Computed values

[HSE12s] Li2TeI6 (R-3): computed smallest direct gap = 2.662 eV, hole mass (harmonic mean over directions) = 1.472 m_e
[HSE06] tetragonal Fe7Sn (I4/mmm) (remark: doubtful: it includes the strain energy of another functional's geometry): formation energy = 0.08 eV per atom
[r2SCAN] kesterite-type copper zinc tin selenide, +3% shear strain between [100] and [001] (remark: doubtful: the gap is so narrow that the bands may be crossed or inverted): computed smallest direct gap = 0.051 eV; vs experiment: unstrained Cu2ZnSnSe4 (I-4): band gap 1.04 eV
[PBEsol] HfZrS2Te2, sheet, +0.5% uniaxial strain in its plane, at right angles to a shortest lattice vector: energy relative to the unstrained cell = 0.155 meV/atom, uniaxial stress, positive in tension = 0.316 N/m
[PBEsol] orthorhombic Mo2Co5Rh (Amm2): density of states within about 0.2 eV of the Fermi level = 0.787 states/eV per atom, spin polarisation near the Fermi level = -0.50 %, largest spin moment on one atom = 0.483 μB
[HSE12] Cs2NiRhS4 (P2/c): magnetic moment = 0.12 μB per atom
[r2SCAN] rhombohedral Cu5InF8 (R-3m): density = 5.311 g/cm³, mean distance to the nearest neighbour = 2.066 Å, lattice constant a = 5.977 Å, mean distance from the Cu site to its first shell of neighbours = 2.210 Å
[rSCAN] orthorhombic Au3InSb2 (Cmcm): computed band gap = 0.00 eV
[PBEsol] orthorhombic Ta3Mo5 (Imm2), at 2 GPa: density of states within about 0.2 eV of the Fermi level = 0.483 states/eV per atom
[LDA] monoclinic C2H6Zn (P21/c), at 3 GPa (remark: doubtful): electron effective mass = 1.79 electron masses
[r2SCAN] monoclinic K2AcBiSe4 (P2/m) (remark: doubtful): electron effective mass = 0.32 electron masses
[HSE06] Al4SiO8 (C2/m), -3.6% biaxial strain in the (001) plane, other dimensions held: mean distance to the nearest neighbour = 1.736 Å, shortest distance from Si to its first shell of neighbours = 1.707 Å, longest distance from Si to its first shell of neighbours = 1.809 Å